DFT results

According to hybrid DFT (HSE06), Cd5STe4(1 0 0) surface (#44) (9.0-Å-thick slab) has a specific surface energy of 0.23 J m-2. At the hybrid DFT (HSE06) level, Ba2PdCuP2(11-20) surface (#187) (6.2-Å-thick slab) (remark: doubtful: it includes the strain energy of another functional's geometry) shows a specific surface energy of 0.77 J m-2. At the N12 level, La2RhAl4Ge2(1 0 0) surface (#139) (6.4-Å-thick slab) (remark: doubtful: it includes the strain energy of another functional's geometry) shows a specific surface energy of 1.34 J m-2. According to DFT-PBEsol, ScCrO4(1 1 0) surface (#141) (9.5-Å-thick slab) has a specific surface energy of 0.72 J m-2. At the HISS level, the (010) surface of Ca2ScOsO6 (P21/c) (8.4 Å film) (remark: not the ground state; doubtful: it includes the strain energy of another functional's geometry) shows a specific surface energy of 1.68 J m-2. At the hybrid DFT (HSE06) level, Ti4NbRu5(1 1 0) surface (#123) (6.5-Å-thick slab) (remark: doubtful: it includes the strain energy of another functional's geometry) shows a specific surface energy of 2.86 J m-2. According to optB86b-vdW, ZrPtGe(0 0 1) surface (#62) (15.3-Å-thick slab) (remark: doubtful: it includes the strain energy of another functional's geometry) has a specific surface energy of 2.36 J m-2. According to PET-OMat-S+D3(BJ) (machine-learned potential), In2PBi(1 1 0) surface (#122) (8.9-Å-thick slab) has a specific surface energy of 0.55 J m-2.